DFT results

Crystal	Space group	System	Theory	Electron effective mass m* [mₑ]
α-GeTe	R3m, no. 160	+1.6% biaxial strain in the (0001) plane, other dimensions held	PBE	0.29
ordered In₀.₂₅Al₀.₇₅P	P4̄m2, no. 115	on the lattice of InGa3P4	PBEsol+D3	0.32